First-principles data

| compound | space group | case | theory | theoretical VBM–CBM gap [eV] |
|---|---|---|---|---|
| InGaSeTe | R3m | - | LDA (VWN) | 0.35 |
| BaPbSn2F8 | C2/m | sheet, 2 layers | HSE06@PBE | 5.03 |